Simulation summary

According to HSE, Ti on Al's site in zinc-blende AlAs (F-43m) (remark: this method missed its lab check on levels) has a PL FWHM (300 K, electron capture, initial charge +1) of 0.25 eV.
According to HSE06 (partly with r²SCAN force constants) + T-matrix and Boltzmann transport, substitutional Be on the Si site (Be_{Si}) in 4H-carborundum (4H phase, 1×10²⁰ cm⁻³ defects on Si h sites, charge state -2, without free-carrier scattering) (remark: the same calculation in r2SCAN missed its lab check on dopants that give free carriers; the defect's scattering is probably a little low; the change in the bonds probably reaches beyond the atoms calculated) has a defect contribution to the mean phonon scattering rate at 2 THz of 0.055 ns⁻¹, a defect contribution to the mean phonon scattering rate at 3 THz of 0.27 ns⁻¹, a defect contribution to the mean phonon scattering rate at 4 THz of 0.80 ns⁻¹, a defect contribution to the mean phonon scattering rate at 6 THz of 4.1 ns⁻¹, a defect contribution to the mean phonon scattering rate at 8 THz of 20 ns⁻¹ and a defect contribution to the mean phonon scattering rate at 12 THz of 77 ns⁻¹.
At the CCSD(T)//ωB97X-D3(BJ) level, the gas-phase dissociative electron attachment e⁻ + YH(NHMe)2 → Y(NHMe)2 + H⁻ (remark: not checked against measurements) shows a thermodynamic threshold (T = 0 K) of 2.29 eV.
According to B2GP-PLYP-D3(BJ)//ωB97X-D3(BJ), the gas-phase ion-pair formation e⁻ + Mo(PhEt)(CO)3 → Mo(CO)3⁻ + PhEt⁺ + e⁻ (PhEt: ethylbenzene) (remark: not checked against measurements) has a thermodynamic threshold (T = 0 K) of 10.36 eV.